compound; space group; functional; result
HZnOF; Pmn2_1, orthorhombic; LDA; computed Eg (direct) 2.844 eV
PbZnTe2; P3m1, trigonal; EV93; harmonic average of the effective mass of holes over crystal directions 0.525 m_0